DFT results

vdW-DF-C09 run on CdZn2STeSe (Cm) finished: ΔE_mix vs. P3m1 CdZn₂STe₂ and P3m1 CdZn₂SSe₂ = 5.202 meV per atom